Computed values

compound	symmetry	functional	remark	energy of mixing from Si and Sn in the Fd-3m structure [meV/atom]
tetragonal ordered Sn0.25Si0.75	P-4m2	GFN1-xTB (tight binding)	-	77.98
Sn3Si5	P-43m	PW91	doubtful: it includes the strain energy of another functional's geometry	146.8